DFT results

low-density amorphous InGaZnO4 (5.24 g/cm³), Ga atom (bonded to 5 O; to 4 O without the defect; 3.01 Å from the defect) at interstitial H (charge -1; as a hydroxyl; nearest metals In at 2.6 Å, Zn at 2.6 Å, Ga at 3.0 Å, Ga at 3.0 Å and Ga at 3.1 Å); HSE06 on r2SCAN geometries (remark: such values missed their lab check; a learned potential made the glass; metals trap two of the electrons, and in HSE06 such forms are almost never as stable as charge +1); NQCC C_Q for Ga-71 -24.8 MHz